InSi2PO8 (I-4m2, no. 119) | PBEsol | formation energy from the elements: -1.8 eV atom⁻¹
ZrSiC2 (P3m1) | PET-OMat-S (machine-learned potential) | formation energy from the elements: -0.1 eV atom⁻¹
4H-carborundum (P6_3mc, no. 186) | PBEsol (remark: doubtful: it includes the strain energy of another functional's geometry) | formation energy from the elements: -0.3 eV atom⁻¹; vs experiment: formation enthalpy -66.6 kJ/mol (4H)
ruthenium monosilicide (F-43m, no. 216) | PBEsol | formation energy from the elements: 0.4 eV atom⁻¹; vs experiment: RuSi (phase not stated): formation enthalpy -67 kJ/mol, or -0.347 eV/atom (298 K)
MgLaLiP2 (Pmmm, no. 47) | PBE | formation energy from the elements: -0.9 eV atom⁻¹
bismuth telluride chloride, sheet | LDA | formation energy from the elements: -0.4 eV atom⁻¹
CrAgRbF6 (Imma, no. 74) | PBE+U | formation energy from the elements: -2.5 eV atom⁻¹
HfWSe4 (P3m1, no. 156) | PET-OMat-S (machine-learned potential) (remark: doubtful: it includes the strain energy of another functional's geometry) | formation energy from the elements: -0.7 eV atom⁻¹
CrW2O9 (Cmmm, no. 65) | PBEsol | formation energy from the elements: -1.9 eV atom⁻¹
Ga2In2P3Sb (Pm, no. 6) | PBE | formation energy from the elements: -0.2 eV atom⁻¹
ZnNaAs (P4/nmm, no. 129) | SevenNet-0 (machine-learned potential) | formation energy from the elements: -0.4 eV atom⁻¹
InGa3As4 (Cc) | PBEsol | formation energy from the elements: -0.3 eV atom⁻¹
Ta3ZrSi8 (Cm, no. 8) | r2SCAN (remark: doubtful: it includes the strain energy of another functional's geometry) | formation energy from the elements: -0.3 eV atom⁻¹
AlGaIn2As4 (R3m, no. 160) | PBE | formation energy from the elements: -0.3 eV atom⁻¹
Cd3SeTe2 (Cm, no. 8), ordered, space group Cm, 39% unlike pairs | PW91 (remark: doubtful: it includes the strain energy of another functional's geometry) | formation energy from the elements: -0.5 eV atom⁻¹
MoWS3Se (P3m1, no. 156) | PBE+D3(BJ) | formation energy from the elements: -0.9 eV atom⁻¹
ordered AgCl0.75Br0.25 (P4/mmm, no. 123) | PBE (remark: doubtful: it includes the strain energy of another functional's geometry) | formation energy from the elements: -0.3 eV atom⁻¹
Al6N5P (Cm, no. 8) | PBE | formation energy from the elements: -1.1 eV atom⁻¹
In2GaAl2As5 (Imm2) | LDA | formation energy from the elements: -0.3 eV atom⁻¹
ordered HfGe0.5Sn0.5 (P3m1, no. 156) | PET-OMat-S (machine-learned potential) | formation energy from the elements: 0.4 eV atom⁻¹
In2GaBN4 (Pm, no. 6) | PBE | formation energy from the elements: 0.1 eV atom⁻¹
InBAsBi (R3m, no. 160) | PET-MAD-S 1.6 (machine-learned potential) | formation energy from the elements: 0.2 eV atom⁻¹
alpha-quartz-type aluminum orthophosphate | r2SCAN | formation energy from the elements: -2.9 eV atom⁻¹; vs experiment: formation enthalpy -1734 kJ/mol (hexagonal, 298.15 K)
ScBAl2N4 (P-42m) | PET-OMAD-S+D3(BJ) (machine-learned potential) | formation energy from the elements: -1.2 eV atom⁻¹
Al3YO6 (R3, no. 146) | SevenNet-0 (machine-learned potential) | formation energy from the elements: -3.1 eV atom⁻¹
Sc2BeP2S (P-6m2, no. 187) | PET-MAD-S 1.6+D3(BJ) (machine-learned potential) | formation energy from the elements: -1.1 eV atom⁻¹
NiPtPd2Si4 (Pm, no. 6) | PBEsol | formation energy from the elements: -0.6 eV atom⁻¹
NiPt7Ge4Si4 (Pm, no. 6) | PBE | formation energy from the elements: -0.5 eV atom⁻¹
B4N3P (P-6m2, no. 187) | PBE+D3(BJ) | formation energy from the elements: -0.3 eV atom⁻¹
TaBiSn2O6 (Pmm2, no. 25) | TPSS (remark: doubtful: it includes the strain energy of another functional's geometry) | formation energy from the elements: -1.7 eV atom⁻¹
magnesium hafnate (Cmce, no. 64) | r2SCAN (remark: doubtful: it includes the strain energy of another functional's geometry) | formation energy from the elements: -3.5 eV atom⁻¹
Co2Pt2GeSi3 (Pm, no. 6) | WC | formation energy from the elements: -0.6 eV atom⁻¹